According to hybrid DFT (HSE06), Se replacing Te in silver indium ditelluride (AgInTe2) (I-42d) (1 of 16 replaced) has a substitution energy of -0.19 eV.
According to hybrid DFT (HSE06), Se replacing As (next to 2 Cu and 2 Ge) in CuGe2As3 (Cm) (1 of 15 replaced) (remark: doubtful: it includes the strain energy of another functional's geometry) has a substitution energy of 0.13 eV.
According to BEEF-vdW, Se replacing S (3-fold site) in Tl2Cu2ZrS4 (P-1) (1 of 12 replaced) has a substitution energy of 0.36 eV.
At the DFT (r2SCAN) level, Te replacing I in Cd2P3I (C2/c) (1 of 6 replaced) shows a substitution energy of 1.44 eV.
According to DFT (LDA), Si replacing Ni in Zr3NiO (Cmcm) (1 of 6 replaced) (remark: doubtful: it includes the strain energy of another functional's geometry) has a substitution energy of -0.71 eV.
At the PET-MAD-S 1.6+D3(BJ) (machine-learned potential) level, Si replacing Se in tetradymite-type Bi2Te2Se (R-3m) (1 of 7 replaced) shows a substitution energy of 2.83 eV.
At the DFT (r2SCAN) level, Br substituting for O (2-fold site) in MgV2O6 (C2/m) (1 in 36) (remark: doubtful: it includes the strain energy of another functional's geometry) shows a substitution energy of 2.37 eV.
According to hybrid DFT (HSE06), Pb replacing Al in Rh2O3(II)-type aluminum(III) oxide (1 of 16 replaced) (remark: doubtful: it includes the strain energy of another functional's geometry) has a substitution energy of 8.76 eV.
According to hybrid DFT (HSE06), P replacing Te (site 3 of 3) in Sc5SiTe5 (P-1) (1 of 15 replaced) (remark: doubtful: it includes the strain energy of another functional's geometry) has a substitution energy of 0.12 eV.
According to r²SCAN+SOC, Ga replacing Si in V6RhSi (Pm-3) (1 of 4 replaced) has a substitution energy of 0.80 eV.
According to DFT-PBEsol, substitutional Sn in nickel (Ni) (1 of 27 replaced) has a substitution energy of -0.31 eV.
At the DFT-PBEsol level, Hf substituting for Ta (14-fold site) in Ta5Al3 (Fmmm) (1 in 20) shows a substitution energy of 0.16 eV.